Calculated properties

tetragonal Ge1 Pd5 Sn1 (space group P4/mmm), neutral $\mathrm{Pd_{Sn}}$, simulation box of 28 atoms; r²SCAN+rVV10; mean density of states in a window of roughly ±0.4 eV centred on E$_F$: 0.373 states/eV per atom
hexagonal Ru3 Ta1 (space group P6$_3$/mmc); DFT-r2SCAN; cell length a: 5.555 angstrom; c-axis length: 4.348 angstrom; calculated density: 13.84 g/cm^3; average nearest-neighbour interatomic distance: 2.701 angstrom; closest atom–atom distance: 2.700 angstrom
Ge2Si2C (space group Imm2), (100) surface, 7.1 Å film; r²SCAN+rVV10 (remark: doubtful: it includes the strain energy of another functional's geometry); surface energy γ: 1.44 J/m²
trigonal Ba1 Co2 F6(11-20) slab (space group P-31m), 8.0 Å thick film; DFT-PBEsol; conduction band minimum below the vacuum level: 4.49 eV
Pt2SSe (space group P-4m2), neutral Pt vacancy, 32-atom cell, from the pure elements; DFT-PBEsol; defect formation energy: 1.58 eV
orthorhombic Ag1 Pt5 Zn6(010) slab (space group Cmmm), 12.0 Å thick film; r²SCAN+SOC; mean density of states in a window of roughly ±0.2 eV centred on E$_F$: 0.343 states/eV per atom
monoclinic Cd1 Mg2 O6 Sn3 (space group Cm), neutral $\mathrm{V_{Cd}}$, simulation box of 48 atoms; MS0; calculated widest DOS gap near the Fermi level E$_F$: 1.464 eV; calculated gap between the highest occupied and lowest unoccupied levels: 0.255 eV
tetragonal Mg1 Ni2 Si2(100) slab (space group I4/mmm), 5.7 Å thick film; DFT-PBEsol; E$_{vac}$ − E$_F$: 4.52 eV
thortveitite (scandium pyrosilicate), $\mathrm{Pd_{Sc}}$, x_Pd = 10%; r²SCAN+rVV10; M$_{tot}$ per cell: 1 Bohr magnetons; maximum local spin moment: 0.645 Bohr magnetons
monoclinic Al1 In4 P4 Sb1 (space group Cm), neutral $\mathrm{V_{In}}$ (site 1 of 4), simulation box of 30 atoms; r²SCAN+D3(BJ) (remark: doubtful: the moment doesn't fit the electron count, so bands are partly filled on this k-mesh); M$_{tot}$ per cell: 1.667 Bohr magnetons; maximum local spin moment: 0.249 Bohr magnetons
Y6Au5Sn (space group Cmmm); DFT-r2SCAN; formation energy from the elements: -0.90 eV per atom
monoclinic Cd4 Hf1 O8 Sn1 (space group P2/m), neutral $\mathrm{Cd_{i}}$, 28 atoms per supercell, pure elements as reference; SevenNet-l3i5 (machine-learned potential); defect formation energy: 2.87 eV